Computed values

| Compound | System | Method | Mean Bader charge of Lu [e] | Mean Bader charge of Hf [e] | Mean Bader charge of Zr [e] | Mean Bader charge of O [e] |
|---|---|---|---|---|---|---|
| monoclinic P21/c Hf0.5Zr0.5O2 with 6.25% cation-site Lu doping and 1.56% of O sites vacant for charge compensation | lattice-matched to the polar phase's (111) plane under +2% biaxial strain, own minimum-energy orientation, cation disorder from a single Hf15Zr15Lu2O63 SQS | r2SCAN+rVV10 | 2.19 | 2.72 | 2.68 | -1.35 |